First-principles data

DFT-PBEsol run on BaSrMgB2S6 [Cm], +2% biaxial strain in the (100) plane finished: volume = 21.7 Å³ per atom